Relaxed structures from a DFT study of atomic H adsorbed on Al-terminated γ-TiAl(110) precovered with 8.8 Cl per nm²

They can include metastable forms and reference structures, such as a clean host or a free molecule. Learned potentials proposed many of the starting structures, and made any amorphous part.

A slab (Al48Cl12HTi36), relaxed in rev-vdW-DF2 with the first 48 atoms held:
97
Lattice="12.1905 0 0 -4.0635 11.2331 0 0 0 25" pbc="T T F"
Al 0 1.404 6
Al 4.064 1.404 6
Al 8.127 1.404 6
Al 0 4.212 6
Al 4.064 4.212 6
Al 8.127 4.212 6
Al 0 7.021 6
Al 4.064 7.021 6
Al 8.127 7.021 6
Al 0 9.829 6
Al 4.064 9.829 6
Al 8.127 9.829 6
Ti 2.032 0 7.404
Ti 6.095 0 7.404
Ti 10.159 0 7.404
Ti 2.032 2.808 7.404
Ti 6.095 2.808 7.404
Ti 10.159 2.808 7.404
Ti -2.032 5.617 7.404
Ti 2.032 5.617 7.404
Ti 6.095 5.617 7.404
Ti -2.032 8.425 7.404
Ti 2.032 8.425 7.404
Ti 6.095 8.425 7.404
Al 0 1.404 8.808
Al 4.064 1.404 8.808
Al 8.127 1.404 8.808
Al 0 4.212 8.808
Al 4.064 4.212 8.808
Al 8.127 4.212 8.808
Al 0 7.021 8.808
Al 4.064 7.021 8.808
Al 8.127 7.021 8.808
Al 0 9.829 8.808
Al 4.064 9.829 8.808
Al 8.127 9.829 8.808
Ti 2.032 0 10.212
Ti 6.095 0 10.212
Ti 10.159 0 10.212
Ti 2.032 2.808 10.212
Ti 6.095 2.808 10.212
Ti 10.159 2.808 10.212
Ti -2.032 5.617 10.212
Ti 2.032 5.617 10.212
Ti 6.095 5.617 10.212
Ti -2.032 8.425 10.212
Ti 2.032 8.425 10.212
Ti 6.095 8.425 10.212
Al 4.077 9.828 11.548
Al 8.14 1.423 11.569
Al 4.055 4.176 11.634
Al 8.118 4.237 11.602
Al 4.072 7.015 11.556
Al 8.123 7.046 11.619
Al -0.001 1.411 11.715
Al 4.037 1.386 11.696
Al -0.016 4.225 11.707
Al 0.027 6.991 11.682
Al -0.012 9.81 11.683
Al 8.155 9.827 11.683
Ti 6.003 8.448 12.903
Ti 2.145 11.223 12.93
Ti 6.103 2.817 12.964
Ti 10.095 2.843 13.029
Ti 2.158 5.634 12.964
Ti 6.055 5.614 12.966
Ti -1.988 8.327 13.033
Ti 6.015 11.2 13.014
Ti 2.013 2.858 13.058
Ti 10.009 5.614 13.099
Ti 2.105 8.423 13.051
Ti -2.057 11.192 13.095
H 2.348 9.88 14.241
Al 4.18 7.011 14.301
Al 8.119 1.4 14.414
Al 7.864 6.977 14.368
Al 4.142 9.807 14.406
Al 8.005 4.198 14.454
Al 0.363 9.881 14.536
Al 11.541 1.334 14.73
Al 4.959 1.398 14.794
Al 4.912 4.233 14.935
Cl 1.697 4.467 14.996
Cl 1.784 1.447 15.084
Cl -1.918 9.659 15.093
Al -1.297 3.942 15.242
Cl -1.105 6.609 15.159
Al 1.234 7.295 15.197
Al 6.603 10.006 15.449
Cl 7.967 2.594 16.431
Cl 7.664 8.154 16.404
Cl 4.679 0.057 16.609
Cl 4.58 9.732 16.699
Cl 11.496 0.346 16.912
Cl 4.574 4.348 17.049
Cl -0.974 4.053 17.338
Cl 1.587 7.217 17.292

A slab (Al48Cl12HTi36), relaxed in rev-vdW-DF2 with the first 48 atoms held:
97
Lattice="12.1905 0 0 -4.0635 11.2331 0 0 0 25" pbc="T T F"
Al 0 1.404 6
Al 4.064 1.404 6
Al 8.127 1.404 6
Al 0 4.212 6
Al 4.064 4.212 6
Al 8.127 4.212 6
Al 0 7.021 6
Al 4.064 7.021 6
Al 8.127 7.021 6
Al 0 9.829 6
Al 4.064 9.829 6
Al 8.127 9.829 6
Ti 2.032 0 7.404
Ti 6.095 0 7.404
Ti 10.159 0 7.404
Ti 2.032 2.808 7.404
Ti 6.095 2.808 7.404
Ti 10.159 2.808 7.404
Ti -2.032 5.617 7.404
Ti 2.032 5.617 7.404
Ti 6.095 5.617 7.404
Ti -2.032 8.425 7.404
Ti 2.032 8.425 7.404
Ti 6.095 8.425 7.404
Al 0 1.404 8.808
Al 4.064 1.404 8.808
Al 8.127 1.404 8.808
Al 0 4.212 8.808
Al 4.064 4.212 8.808
Al 8.127 4.212 8.808
Al 0 7.021 8.808
Al 4.064 7.021 8.808
Al 8.127 7.021 8.808
Al 0 9.829 8.808
Al 4.064 9.829 8.808
Al 8.127 9.829 8.808
Ti 2.032 0 10.212
Ti 6.095 0 10.212
Ti 10.159 0 10.212
Ti 2.032 2.808 10.212
Ti 6.095 2.808 10.212
Ti 10.159 2.808 10.212
Ti -2.032 5.617 10.212
Ti 2.032 5.617 10.212
Ti 6.095 5.617 10.212
Ti -2.032 8.425 10.212
Ti 2.032 8.425 10.212
Ti 6.095 8.425 10.212
Al 8.114 1.41 11.598
Al 4.101 4.172 11.564
Al 8.092 4.223 11.581
Al 4.07 6.998 11.554
Al 8.13 7.053 11.622
Al 4.067 9.828 11.574
Al -0.019 1.44 11.71
Al 4.066 1.358 11.668
Al 0.008 4.228 11.655
Al -0.002 7.008 11.696
Al 0.004 9.828 11.71
Al 8.133 9.868 11.694
Ti 6.029 5.591 12.938
Ti 6.076 8.391 12.914
Ti 10.056 0.032 13.037
Ti 6.079 2.752 13.018
Ti 2.153 2.855 12.998
Ti 10.026 2.86 13.035
Ti 2.213 5.535 12.989
Ti 10.029 5.626 12.968
Ti 2.113 8.365 12.972
Ti 2 0.073 13.084
Ti -2.041 8.48 13.051
Ti 2.138 11.204 13.056
Al -0.202 4.109 14.333
H 2.531 4.193 14.294
Al 7.987 4.187 14.383
Al 4.181 6.986 14.428
Al 4.117 9.784 14.414
Al 8.188 1.412 14.508
Al 4.403 4.166 14.67
Al 7.489 7.049 14.836
Al 7.247 9.875 14.787
Al 0.78 9.857 14.86
Al 11.244 1.459 15.002
Cl 1.705 1.639 15.021
Cl -2.185 6.926 14.987
Al 1.175 7.044 15.098
Cl -1.604 9.908 15.06
Al 5.487 1.401 15.33
Cl 0.423 5.192 16.308
Cl 7.636 5.343 16.441
Cl 4.23 8.378 16.381
Cl 7.487 1.541 16.709
Cl 7.748 8.815 16.692
Cl 4.042 4.485 16.793
Cl 0.784 8.498 16.834
Cl 4.249 0.786 17.006
Cl 11.213 1.508 17.152

A slab (Al48Cl12HTi36), relaxed in rev-vdW-DF2 with the first 48 atoms held:
97
Lattice="12.1905 0 0 -4.0635 11.2331 0 0 0 25" pbc="T T F"
Al 0 1.404 6
Al 4.064 1.404 6
Al 8.127 1.404 6
Al 0 4.212 6
Al 4.064 4.212 6
Al 8.127 4.212 6
Al 0 7.021 6
Al 4.064 7.021 6
Al 8.127 7.021 6
Al 0 9.829 6
Al 4.064 9.829 6
Al 8.127 9.829 6
Ti 2.032 0 7.404
Ti 6.095 0 7.404
Ti 10.159 0 7.404
Ti 2.032 2.808 7.404
Ti 6.095 2.808 7.404
Ti 10.159 2.808 7.404
Ti -2.032 5.617 7.404
Ti 2.032 5.617 7.404
Ti 6.095 5.617 7.404
Ti -2.032 8.425 7.404
Ti 2.032 8.425 7.404
Ti 6.095 8.425 7.404
Al 0 1.404 8.808
Al 4.064 1.404 8.808
Al 8.127 1.404 8.808
Al 0 4.212 8.808
Al 4.064 4.212 8.808
Al 8.127 4.212 8.808
Al 0 7.021 8.808
Al 4.064 7.021 8.808
Al 8.127 7.021 8.808
Al 0 9.829 8.808
Al 4.064 9.829 8.808
Al 8.127 9.829 8.808
Ti 2.032 0 10.212
Ti 6.095 0 10.212
Ti 10.159 0 10.212
Ti 2.032 2.808 10.212
Ti 6.095 2.808 10.212
Ti 10.159 2.808 10.212
Ti -2.032 5.617 10.212
Ti 2.032 5.617 10.212
Ti 6.095 5.617 10.212
Ti -2.032 8.425 10.212
Ti 2.032 8.425 10.212
Ti 6.095 8.425 10.212
Al 8.161 1.415 11.515
Al 4.065 9.795 11.548
Al 4.05 4.165 11.642
Al 8.123 4.251 11.554
Al 4.064 6.986 11.574
Al -0.021 1.434 11.708
Al 4.014 1.385 11.666
Al -0.03 4.229 11.709
Al 0.017 7.005 11.701
Al 8.132 7.069 11.653
Al 8.133 9.821 11.701
Al -0.018 9.852 11.71
Ti 6.322 0.056 12.908
Ti 6.239 2.765 12.899
Ti 6.131 5.594 12.94
Ti 5.976 11.208 12.898
Ti 10.035 2.877 13.005
Ti 2.139 5.613 13.018
Ti 10.025 5.626 13.008
Ti 2.116 8.386 13.004
Ti 6.011 8.385 12.993
Ti -1.942 8.42 13.106
Ti 1.871 0.017 13.243
Ti 1.965 2.839 13.219
H 6.381 1.404 14.214
Al 4.246 1.442 14.308
Al 4.379 4.105 14.406
Al 4.079 9.853 14.446
Al 8.249 1.405 14.456
Al 7.976 4.203 14.467
Al 0.548 9.945 14.465
Al 4.134 7.035 14.575
Al 11.311 1.327 14.778
Al 7.238 9.802 14.823
Al 7.23 6.978 14.923
Cl -1.493 6.781 15.042
Cl 1.216 4.578 15.079
Al 1.021 7.338 15.111
Al -1.24 3.984 15.179
Cl -2.551 9.669 15.179
Cl 1.416 1.509 15.273
Cl 4.405 0.15 16.308
Cl 4.226 5.359 16.349
Cl 7.806 2.619 16.395
Cl 4.187 8.827 16.479
Cl 7.027 11.171 16.716
Cl 7.764 6.975 17
Cl 0.983 7.306 17.236
Cl -1.29 4.147 17.3

A slab (Al48Cl12HTi36), relaxed in rev-vdW-DF2 with the first 48 atoms held:
97
Lattice="12.1905 0 0 -4.0635 11.2331 0 0 0 25" pbc="T T F"
Al 0 1.404 6
Al 4.064 1.404 6
Al 8.127 1.404 6
Al 0 4.212 6
Al 4.064 4.212 6
Al 8.127 4.212 6
Al 0 7.021 6
Al 4.064 7.021 6
Al 8.127 7.021 6
Al 0 9.829 6
Al 4.064 9.829 6
Al 8.127 9.829 6
Ti 2.032 0 7.404
Ti 6.095 0 7.404
Ti 10.159 0 7.404
Ti 2.032 2.808 7.404
Ti 6.095 2.808 7.404
Ti 10.159 2.808 7.404
Ti -2.032 5.617 7.404
Ti 2.032 5.617 7.404
Ti 6.095 5.617 7.404
Ti -2.032 8.425 7.404
Ti 2.032 8.425 7.404
Ti 6.095 8.425 7.404
Al 0 1.404 8.808
Al 4.064 1.404 8.808
Al 8.127 1.404 8.808
Al 0 4.212 8.808
Al 4.064 4.212 8.808
Al 8.127 4.212 8.808
Al 0 7.021 8.808
Al 4.064 7.021 8.808
Al 8.127 7.021 8.808
Al 0 9.829 8.808
Al 4.064 9.829 8.808
Al 8.127 9.829 8.808
Ti 2.032 0 10.212
Ti 6.095 0 10.212
Ti 10.159 0 10.212
Ti 2.032 2.808 10.212
Ti 6.095 2.808 10.212
Ti 10.159 2.808 10.212
Ti -2.032 5.617 10.212
Ti 2.032 5.617 10.212
Ti 6.095 5.617 10.212
Ti -2.032 8.425 10.212
Ti 2.032 8.425 10.212
Ti 6.095 8.425 10.212
Al 8.127 1.4 11.597
Al 0.006 4.223 11.638
Al 4.083 4.168 11.564
Al 8.105 4.226 11.575
Al 4.056 7.013 11.574
Al 8.126 7.051 11.633
Al 4.062 9.832 11.59
Al -0.017 1.426 11.699
Al 4.061 1.357 11.669
Al 0.001 7.023 11.688
Al -0.001 9.83 11.698
Al 8.131 9.855 11.688
Ti 6.019 5.583 12.898
Ti 6.08 8.419 12.95
Ti 6.118 2.746 12.976
Ti 2.116 2.827 12.992
Ti 10.061 2.861 13.019
Ti 2.175 5.548 13
Ti 10.059 5.624 12.992
Ti 2.075 8.414 13.019
Ti -2.039 8.454 13.039
Ti 2.164 11.212 13.024
Ti 1.989 0.043 13.071
Ti 10.086 0.014 13.07
Al -0.161 4.137 14.336
H 2.475 4.184 14.302
Al 7.994 4.197 14.358
Al 4.171 6.993 14.421
Al 4.121 9.797 14.447
Al 8.22 1.421 14.489
Al 4.318 4.214 14.463
Al 7.525 7.019 14.687
Al 7.171 9.815 14.944
Al 11.288 1.456 14.991
Cl 1.775 1.585 15.033
Cl -2.19 6.915 15.016
Al 0.79 9.698 15.007
Cl -1.602 9.864 15.034
Al 1.118 6.815 15.094
Al 5.682 1.933 15.491
Cl 0.455 4.961 16.423
Cl 7.553 5.458 16.413
Cl 4.213 8.327 16.418
Cl 4.76 0.172 16.637
Cl 4.382 3.513 16.69
Cl 7.61 1.826 16.788
Cl 0.667 8.184 16.866
Cl 7.791 9.274 16.946
Cl 11.24 1.709 17.125

A slab (Al48Cl12HTi36), relaxed in rev-vdW-DF2 with the first 48 atoms held:
97
Lattice="12.1905 0 0 -4.0635 11.2331 0 0 0 25" pbc="T T F"
Al 0 1.404 6
Al 4.064 1.404 6
Al 8.127 1.404 6
Al 0 4.212 6
Al 4.064 4.212 6
Al 8.127 4.212 6
Al 0 7.021 6
Al 4.064 7.021 6
Al 8.127 7.021 6
Al 0 9.829 6
Al 4.064 9.829 6
Al 8.127 9.829 6
Ti 2.032 0 7.404
Ti 6.095 0 7.404
Ti 10.159 0 7.404
Ti 2.032 2.808 7.404
Ti 6.095 2.808 7.404
Ti 10.159 2.808 7.404
Ti -2.032 5.617 7.404
Ti 2.032 5.617 7.404
Ti 6.095 5.617 7.404
Ti -2.032 8.425 7.404
Ti 2.032 8.425 7.404
Ti 6.095 8.425 7.404
Al 0 1.404 8.808
Al 4.064 1.404 8.808
Al 8.127 1.404 8.808
Al 0 4.212 8.808
Al 4.064 4.212 8.808
Al 8.127 4.212 8.808
Al 0 7.021 8.808
Al 4.064 7.021 8.808
Al 8.127 7.021 8.808
Al 0 9.829 8.808
Al 4.064 9.829 8.808
Al 8.127 9.829 8.808
Ti 2.032 0 10.212
Ti 6.095 0 10.212
Ti 10.159 0 10.212
Ti 2.032 2.808 10.212
Ti 6.095 2.808 10.212
Ti 10.159 2.808 10.212
Ti -2.032 5.617 10.212
Ti 2.032 5.617 10.212
Ti 6.095 5.617 10.212
Ti -2.032 8.425 10.212
Ti 2.032 8.425 10.212
Ti 6.095 8.425 10.212
Al 8.12 1.428 11.555
Al 4.062 4.184 11.609
Al 8.105 4.227 11.568
Al 4.089 6.999 11.582
Al 8.123 7.057 11.633
Al 4.06 9.805 11.557
Al 0.001 1.426 11.711
Al 4.031 1.386 11.675
Al -0.024 4.237 11.715
Al 0.027 6.992 11.714
Al -0.003 9.803 11.71
Al 8.144 9.841 11.694
Ti 6.199 0.013 12.908
Ti 6.083 2.827 12.945
Ti 5.973 11.217 12.904
Ti 10.063 2.866 13.008
Ti 6.123 5.596 13.016
Ti 9.98 5.609 13.004
Ti 2.126 8.365 13.013
Ti 6.08 8.414 12.965
Ti 2.029 2.869 13.081
Ti 2.242 5.611 13.063
Ti -2.002 8.388 13.052
Ti -2.029 11.226 13.115
H 6.148 4.189 14.27
Al 8.077 1.396 14.385
Al 4.095 9.846 14.405
Al 8.112 4.208 14.467
Al 4.168 7.039 14.466
Al 4.272 4.224 14.563
Al 4.67 1.37 14.659
Al 7.422 9.845 14.705
Al 11.03 1.312 14.89
Al 7.269 7.027 14.935
Al 1.103 9.918 14.871
Cl 1.234 4.444 15.046
Cl -1.431 6.799 14.997
Cl 2.29 1.483 15.108
Al 1.136 7.236 15.136
Cl -2.388 9.725 15.105
Al -1.154 3.993 15.153
Cl 7.761 2.726 16.33
Cl 4.292 8.594 16.398
Cl 11.413 0.044 16.737
Cl 4.263 3.944 16.718
Cl 0.696 11.169 16.715
Cl 7.817 7.01 17.005
Cl -1.301 4.177 17.271
Cl 1.105 7.075 17.257

A slab (Al48Cl12Ti36), relaxed in rev-vdW-DF2 with the first 48 atoms held:
96
Lattice="12.1905 0 0 -4.0635 11.2331 0 0 0 25" pbc="T T F"
Al 0 1.404 6
Al 4.064 1.404 6
Al 8.127 1.404 6
Al 0 4.212 6
Al 4.064 4.212 6
Al 8.127 4.212 6
Al 0 7.021 6
Al 4.064 7.021 6
Al 8.127 7.021 6
Al 0 9.829 6
Al 4.064 9.829 6
Al 8.127 9.829 6
Ti 2.032 0 7.404
Ti 6.095 0 7.404
Ti 10.159 0 7.404
Ti 2.032 2.808 7.404
Ti 6.095 2.808 7.404
Ti 10.159 2.808 7.404
Ti -2.032 5.617 7.404
Ti 2.032 5.617 7.404
Ti 6.095 5.617 7.404
Ti -2.032 8.425 7.404
Ti 2.032 8.425 7.404
Ti 6.095 8.425 7.404
Al 0 1.404 8.808
Al 4.064 1.404 8.808
Al 8.127 1.404 8.808
Al 0 4.212 8.808
Al 4.064 4.212 8.808
Al 8.127 4.212 8.808
Al 0 7.021 8.808
Al 4.064 7.021 8.808
Al 8.127 7.021 8.808
Al 0 9.829 8.808
Al 4.064 9.829 8.808
Al 8.127 9.829 8.808
Ti 2.032 0 10.212
Ti 6.095 0 10.212
Ti 10.159 0 10.212
Ti 2.032 2.808 10.212
Ti 6.095 2.808 10.212
Ti 10.159 2.808 10.212
Ti -2.032 5.617 10.212
Ti 2.032 5.617 10.212
Ti 6.095 5.617 10.212
Ti -2.032 8.425 10.212
Ti 2.032 8.425 10.212
Ti 6.095 8.425 10.212
Al 8.138 1.405 11.602
Al -0.001 4.229 11.625
Al 4.063 4.154 11.594
Al 8.12 4.227 11.584
Al 4.055 7.004 11.577
Al 8.13 7.038 11.634
Al 4.074 9.836 11.586
Al -0.02 1.419 11.677
Al 4.057 1.361 11.681
Al -0.002 7.045 11.69
Al -0.007 9.837 11.691
Al 8.127 9.85 11.674
Ti 6.03 5.566 12.907
Ti 6.093 8.406 12.947
Ti 6.143 2.746 12.976
Ti 2.038 2.805 13.009
Ti 10.108 2.876 13.025
Ti 2.123 5.575 12.999
Ti 10.1 5.637 13.004
Ti 2.121 8.443 12.973
Ti -2.06 8.473 13.036
Ti 2.174 11.209 13.037
Ti 1.977 0.041 13.069
Ti 10.11 0.019 13.062
Al -0.078 4.182 14.365
Al 4.151 4.2 14.405
Al 8.018 4.197 14.358
Al 4.141 6.978 14.401
Al 4.156 9.8 14.446
Al 8.246 1.426 14.487
Al 7.533 7.021 14.707
Al 7.215 9.818 14.913
Al 11.341 1.461 14.977
Cl -2.21 6.935 15.018
Al 0.826 9.83 15.031
Cl -1.555 9.868 15.035
Cl 1.824 1.593 15.055
Al 1.287 6.447 15.241
Al 5.7 1.954 15.505
Cl 7.559 5.44 16.414
Cl 4.23 8.335 16.398
Cl 4.781 0.184 16.72
Cl 4.409 3.503 16.675
Cl 0.381 4.87 16.651
Cl 0.749 8.146 16.684
Cl 7.641 1.818 16.787
Cl 7.817 9.204 16.907
Cl 11.265 1.603 17.121
